Crystal & Space group & Case & Theory & Remark & Result \\
\hline
Ag$_5$BiF$_8$ & C2/m & - & HSE06 & - & calculated minimum vertical band gap 3.314 eV \\
Al3Ni2 & Immm & -1% biaxial strain in the (100) plane & HSE06 & doubtful: it relaxed to a cell whose proportions differ from the given one's by over 8% & calculated bandgap 0.00 eV \\